1. PdTl2 in I4/mcm, (101) surface: r2SCAN meta-GGA workfunction 3.90 eV